First-principles data

According to DFT-LDA, the (110) Ga₄AgCa surface (space group C2/m) (15.3 Å film) has a work function φ of 4.1 eV.
According to MS2, Sn₃Si₃C₄Ge₂ (space group Cm) has a calculated band gap of 0.0 eV.
According to r²SCAN, an Ir-for-Sn substitution in SnHgCu₂Te₄ (space group I-42m) (1 in 4) has an a of 6.241 Å, a lattice parameter c of 12.14 Å, a mean distance between the dopant and its 4 nearest neighbours of 2.543 Å and an atomic volume change ΔΩ/Ω_0 of -2.429 %.
According to GGA-PBEsol, the (001) surface of Rb2CuCl2Br2 (space group Cmce) (3.6 Å film) has an electron affinity χ of 4.9 eV.
According to PET-OMat-S (machine-learned potential), the (010) YB₂C surface (space group Pbam) (10.2 Å film) has a surface energy of 2.8 J m⁻².
According to HSE, a thin film exposing the (001) face of ZnMg₂O₃ (about 13 Å thick ({100} on the underlying cubic axes), with Hg for the outermost Zn) has an electron affinity χ of 3.1 eV.
At the HSE level, neutral Sn on the Zn site (site 2 of 3) in SnZn₃CdO₆ (space group R3m) (33-atom cell) shows a calculated largest eigenvalue gap in the neighborhood of the Fermi level of 0.762 eV and a calculated occupied-unoccupied gap of 0.762 eV.
At the r²SCAN level, a neutral Sc vacancy defect in V₂Sc₂Ge₂N (space group I4/mmm) (35-atom cell, from the pure elements) shows a formation enthalpy of 3.1 eV.
According to r²SCAN+SOC, the (110) surface of Ti2WCu (space group P4/mmm) (8.9 Å film) has a surface energy of 2.3 J m⁻².
According to r²SCAN, a Bi-for-Si substitution (14-fold site) in NbTi₂Si₆ (space group C222) (1 in 24) has an average DOS within approximately ±0.4 eV of the Fermi level of 0.297 states/eV per atom.
At the r²SCAN+SOC level, Au₄Nb₁₁Ca (space group Cc) (far pair) (remark: doubtful: it includes the strain energy of another functional's geometry) shows an E_int of the pair (< 0 for attraction) of -0.013 eV.
According to vdW-DF3-opt1, the (010) In₂PSb surface (space group Cm) (10.9 Å film) has an E_vac − E_VBM of 5.0 eV.
At the AM05 level, the (10-11) RuKO₃ surface (space group R-3m) (8.9 Å film) (remark: doubtful: it includes the strain energy of another functional's geometry) shows a surface energy of 0.5 J m⁻².
According to PET-OMat-S (machine-learned potential), InCuPt₂ (space group I4/mmm) has a C44 of 60.78 GPa, a ν_VRH of 0.352, a longitudinal wave velocity of the polycrystalline aggregate of 4.020 km/s, an isotropic aggregate V_S of 1.922 km/s and a Debye temperature derived from elastic moduli of 256.3 K.
According to BEEF-vdW, a thin film exposing the (010) face of Ir₅Mn (about 11 Å thick) has a net magnetization of 0.3 Bohr magnetons per atom.
At the HSE level, the (100) Sn₁₃Fe₂ surface (space group P-1) (13.6 Å film) shows a work function φ of 4.3 eV.